Simulation summary

Zn3BeS4(102) in I-42m, No. 121, terminated by S over Zn3BeS2, from the bulk band edges by HSE06 hybrid DFT -> VBM depth below vacuum 6.84 eV
Cu3PSe3S(010) in Cm, No. 8, terminated by half a layer of CuSe over CuSe, from the bulk band edges by HSE06 hybrid DFT -> VBM depth below vacuum 5.66 eV
NiPtF6(01-12) in R-3, No. 148, terminated by half a layer of F over 2 F and NiPt, from the bulk band edges by HSE06 hybrid DFT -> VBM depth below vacuum 10.13 eV
GeSbTe3 in R-3, (0001) surface, ending in 3 Te over Ge, from the bulk band edges by HSE06 hybrid DFT -> VBM depth below vacuum 4.82 eV
Al2SbAs in I-42d, (101) surface, ending in half a plane of Al over As, from the bulk band edges by HSE06 hybrid DFT -> VBM depth below vacuum 6.04 eV
3R-LaCuO2(02-21), terminated by half a layer of La over O, from the bulk band edges by HSE06 hybrid DFT -> VBM depth below vacuum 4.22 eV
K3GdAs2S8(010) in C2/c, No. 15, terminated by half a layer of K over KS2, from the bulk band edges by r2SCAN+rVV10 -> VBM depth below vacuum 4.76 eV
Be2Sn2As3P(001) in C2, No. 5, terminated by half a layer of As over Sn, from the bulk band edges by r2SCAN meta-GGA -> VBM depth below vacuum 4.79 eV